Ga₂Pt₄ZrSc (space group P-6m2, no. 187); r2SCAN; average volume per atom: 17 Å³ per atom